DFT results

At the r2SCAN level, Ta(Nb)⁰ in ordered Ta₀.₅Nb₀.₅Te₄ [No. 89] (40-atom supercell, referenced to the pure elements) (remark: doubtful: it includes the strain energy of another functional's geometry) shows a formation energy of 0.40 eV.

At the HSE06@PBE level, a two-dimensional (2D) nanosheet of BiSbTe₃ [No. 160] (1L nanosheet) shows a calculated lowest direct bandgap of 1.396 eV.

According to PBE, In₂AlN₃ [No. 36] has an enthalpy of formation of -0.39 eV/atom.

According to PBEsol, Ga(P)⁰ (site 3 of 5) in Ga₆P₅As [No. 156] (36-atom simulation cell) (remark: doubtful: the moment doesn't fit the electron count, so bands are partly filled on this k-mesh) has a total magnetic moment per cell of 0.875 μB and a largest local magnetic moment (spin contribution) of 0.129 μB.

According to PBEsol, the PdSn₄(0 0 1) surface [No. 68] (6.4 Å thick layer) has an average distance from each atom to its closest neighbor of 2.638 Å, a slab thickness between the outermost nuclei of 4.925 Å and a shortest interatomic contact of 2.614 Å.

In the lab, CaF2 (Fm-3m) shows an ionisation energy of 11.96 eV (printed as work function, Fermi energy plus half the gap). According to LDA, the cotunnite-type CaF₂(0 1 0) surface (8.9 Å thick layer) has an ionisation energy of 7.76 eV.

According to PBE, the Li₂AgSn(1 1 0) surface [No. 225] (9.2 Å thick layer) has an average distance from each atom to its closest neighbor of 2.866 Å, a slab thickness between the outermost nuclei of 7.852 Å and a shortest interatomic contact of 2.861 Å.

At the PBEsol level, a neutral Hf-on-Nb antisite in Hf2Ti2NbN5 [Imm2] (50-atom cell) shows a DOS within ~0.4 eV of E_F of 0.398 states/eV per atom.